Computed values

Calculations on O bound to the Si vacancy in rhodium monosilicide (RhSi) (space group No. 62) (O next to 2 Si and 1 Rh, including the vacancy's formation, O taken from H2O with release of H2, removed Si referred to the pure element) with PBEsol on rescaled r²SCAN geometries (remark: not checked against measurements) yield a solution energy E_sol excluding zero-point energy of 4.47 eV and an E_sol incl. r2SCAN ZPE of 4.25 eV.

Calculations on an extra Cd atom in hydrogenated amorphous silicon nitride (SiN:H) with 20% H (charge +1, Fermi level at mid-gap, mean over cells' lowest sites) with HSE06 on r²SCAN geometries (remark: not checked against measurements; the glass is a bond-switching model; the guest binds to a flaw of the glass in some cells) yield a solution energy with a gas-phase Cd atom as reference of 1.25 eV.

With RPBE on rescaled r²SCAN geometries, we obtain for interstitial F in Pd2Si (space group P-62m) (most stable site, F next to 1 Si, F taken from F2 gas) (remark: not checked against measurements) a solution energy E_sol excluding zero-point energy of -0.87 eV and an E_sol incl. r2SCAN ZPE of -0.84 eV.

Calculations on one Ba atom dissolved in the fluorosilicate dielectric (SiOF) with 7% F (charge +1, Fermi level at mid-gap, mean over cells' lowest sites) with HSE06 on r²SCAN geometries (remark: not checked against measurements; the glass is a bond-switching model) yield a solution energy with a gas-phase Ba atom as reference of -3.03 eV.

Calculations on one Xe atom in organosilicate glass (SiCOH) with one methyl group to three Si (modelled as Si30C10O55H30) (at one cell's lowest site, centred 2.61 Å from the nearest atom of the undisturbed glass, closest contact Xe to H 2.98 Å) with PBE0-D3(BJ) on r²SCAN+rVV10 geometries (remark: not checked against measurements; the glass is a bond-switching model) yield a solution energy E_sol (gas-phase reference, negative = bound) of -0.29 eV.

With optB86b-vdW on r²SCAN geometries, we obtain for a molybdenum atom occupying a tantalum lattice site (Mo_Ta) in Ta4N3 (space group No. 139) (an ordered alloy, the lowest of the inequivalent sites) (remark: not checked against measurements) a Mo impurity formation energy, referenced to bulk Mo and bulk Ta of 0.99 eV.

Calculations on O bound to the Ru vacancy in ruthenium monoaluminide (RuAl) (space group No. 221) (O next to 2 Al and 3 Ru, including the vacancy's formation, O taken from O2 gas, removed Ru referred to the pure element) with PBEsol on rescaled r²SCAN geometries (remark: not checked against measurements) yield a solution energy E_sol excluding zero-point energy of 0.04 eV and an E_sol incl. r2SCAN ZPE of 0.08 eV.

With PBE0-D3(BJ) on r²SCAN+rVV10 geometries, we obtain for one Ne atom in amorphous HfO2 (at one cell's lowest site, centred 2.07 Å from the nearest atom of the undisturbed glass, closest contact Ne to O 2.30 Å) (remark: not checked against measurements; a learned potential made the glass) a solution energy E_sol (gas-phase reference, negative = bound) of 0.85 eV.

Calculations on an extra Li atom in amorphous MgSiO3 (charge +1, Fermi level at mid-gap, mean over cells' lowest sites) with PBEsol on r²SCAN geometries (remark: not checked against measurements; a learned potential made the glass; the glass settled further in some cells) yield an incorporation energy with respect to bulk Li of -2.48 eV and a solution energy with a gas-phase Li atom as reference of -4.16 eV.

Calculations on interstitial F in TaC (space group Fm-3m) (most stable site, F takes a site of C and pushes that atom out, F next to 6 Ta and 4 C, host C displaced off the lattice sites, F taken from F2 gas) with r²SCAN+rVV10 on rescaled r²SCAN geometries (remark: not checked against measurements) yield a solution energy E_sol excluding zero-point energy of 2.56 eV and an E_sol incl. r2SCAN ZPE of 2.59 eV.

Calculations on an interstitial copper impurity in amorphous hydrogenated silicon-rich nitride (SiN:H, 13% H) (charge +1, Fermi level at mid-gap, mean over cells' lowest sites) with PBEsol on r²SCAN geometries (remark: not checked against measurements; the glass is a bond-switching model) yield an incorporation energy with respect to bulk Cu of 1.48 eV and a solution energy with a gas-phase Cu atom as reference of -2.59 eV.

Calculations on an extra Ru atom in amorphous Ru50Ta50 (relaxed from the largest voids, mean over sites) with r2SCAN (remark: not checked against measurements; a learned potential made the glass) yield an incorporation energy with respect to bulk Ru of 0.32 eV and a transition-state solution energy for the easiest hop, relative to bulk ruthenium of 1.42 eV.

With r2SCAN, we obtain for Cu on B's site in TiB2 (space group P6/mmm) (rich limits set by the pure elements or spontaneous vacancies, ignoring other compounds) (remark: not checked against measurements; may not be converged with the cell's size) a solution energy of Cu under Ti-rich conditions, relative to bulk Cu of 1.85 eV and a solution energy of Cu under B-rich conditions, relative to bulk Cu of 3.53 eV.

Calculations on an additional lead atom in the amorphous SiO2 matrix (charge 0, mean over cells' lowest sites) with r²SCAN+rVV10 on r²SCAN geometries (remark: not checked against measurements; a learned potential made the glass) yield an incorporation energy with respect to bulk Pb of 2.33 eV and a solution energy with a gas-phase Pb atom as reference of -0.77 eV.

With DD-PBE0 on r²SCAN geometries, we obtain for an additional cesium atom in the amorphous Al2O3 matrix (charge +1, Fermi level at mid-gap, mean over cells' lowest sites) (remark: not checked against measurements; a learned potential made the glass; the glass settled further in some cells) a solution energy with a gas-phase Cs atom as reference of -1.19 eV.

With rev-vdW-DF2 on r²SCAN+rVV10 geometries, we obtain for one CH4 molecule in amorphous phase of Si4O5N2 (at one cell's lowest site, centred 2.84 Å from the nearest atom of the undisturbed glass, closest contact H to O 2.54 Å) (remark: not checked against measurements; a learned potential made the glass) a solution energy E_sol (gas-phase reference, negative = bound) of 0.00 eV.